First-principles data

r2SCAN+rVV10//rev-vdW-DF2 run on CO* elimination from Ir(acac)(CO)₂* to Ir(acac)(CO)* on Ir(111) precovered by 11.2 Al per nm², 1.61 nm² cell, acac: acetylacetonate (remark: the same calculation in rev-vdW-DF2 missed its lab check on clean surfaces' barriers; the surface itself rearranges; the search may have missed a lower arrangement of the layer; a lower path, on which other bonds change too, may exist; DFT didn't follow the whole path; it binds differently on the clean surface) finished: change in apparent activation energy relative to the clean surface, both measured from the gas phase = -0.51 eV
r2SCAN+rVV10//rev-vdW-DF2 run on reaction Rh(CH2CHCHCH2)(Cp)* → Rh(Cp)* + CH2CHCHCH2* on Rh(111) precovered with 1.9 (Cp) per nm², 1.57 nm² surface supercell (remark: the same calculation in rev-vdW-DF2 missed its lab check on clean surfaces' barriers; the barrier may be too high, as the path starts above the reactants' lowest state; DFT didn't follow the whole path; the slab's lower magnetic state isn't used; the clean surface's value is doubtful; it binds differently on the clean surface) finished: change in apparent activation energy relative to the clean surface, both measured from the gas phase = 1.79 eV
RPBE//rev-vdW-DF2 run on decomposition of surface-bound CH₃CH₂OH to surface-bound CH₃CH₂O and H on Mo(110) with 1.7 coadsorbed C₆H₆ per nm², 1.75 nm² surface supercell (remark: the clean surface's cell may differ in width) finished: change in apparent activation energy relative to the clean surface, both measured from the gas phase = 0.24 eV
optB88-vdW//rev-vdW-DF2 run on the reaction OH* → H* + O* on Ni/Si-terminated NiSi(111) precovered with 13.0 O per nm², 1.16 nm² cell (remark: the same calculation in rev-vdW-DF2 missed its lab check on clean surfaces' barriers; the layer has a lower arrangement that the search missed; the surface itself rearranges; the layer rearranges into a lower form than its reference; may include a further rebuilding of the surface) finished: change in apparent activation energy relative to the clean surface, both measured from the gas phase = -0.19 eV
RPBE//rev-vdW-DF2 run on reaction Ru(Me-amd)2(CO)2* → Ru(CH3NC(CH3)NCH2)(Me-amd)(CO)2* + H* on Al-terminated RuAl(100) precovered with 4.3 C2H5 per nm², 1.61 nm² cell, Me-amd: N,N'-dimethylacetamidinate (remark: it binds differently on the clean surface) finished: change in apparent activation energy relative to the clean surface, both measured from the gas phase = 2.95 eV
rev-vdW-DF2 run on reaction Ni(CH2CHCH2)(Cp)* → Ni(CH2CHCH)(Cp)* + H* on Si-terminated NiSi2(111) precovered with 5.2 CH3 per nm², 1.15 nm² surface supercell (remark: this method missed its lab check on clean surfaces' barriers; it binds differently on the clean surface) finished: change in apparent activation energy relative to the clean surface, both measured from the gas phase = 0.97 eV
optB88-vdW//rev-vdW-DF2 run on reaction Mo((CH3)3CN)2(N(CH3)2)2* → Mo((CH3)3CN)2(CH3NCH2)(N(CH3)2)* + H* on Si-terminated tetragonal MoSi2(112) precovered with 4.8 CH3 per nm², 1.65 nm² surface supercell (remark: the same calculation in rev-vdW-DF2 missed its lab check on clean surfaces' barriers; the barrier may be too high, as the path starts above the reactants' lowest state; the surface itself rearranges; the layer rearranges into a higher form than its reference, and a lower one may exist; it binds differently on the clean surface) finished: change in apparent activation energy relative to the clean surface, both measured from the gas phase = 2.79 eV
rev-vdW-DF2 run on the reaction Si3H8* → SiH3SiH2SiH2* + H* on Si-terminated CoSi2(111) precovered with 1.3 iPr-amd per nm², 1.49 nm² cell, iPr-amd: N,N'-diisopropylacetamidinate (remark: this method missed its lab check on clean surfaces' barriers; the clean surface's cell may differ in width; the clean surface's value is doubtful) finished: change in apparent activation energy relative to the clean surface, both measured from the gas phase = 0.37 eV